LDA predicts that a two-dimensional structure of SnF4 (tin(IV) fluoride) (No. 139) (3-layer-thick film) has a theoretical smallest direct gap of 3.637 eV.
GGA-PBEsol predicts that the (001) surface of ScGe (scandium monogermanide) (No. 63) (16.8-Å-thick slab) has a work function of 3.7 eV.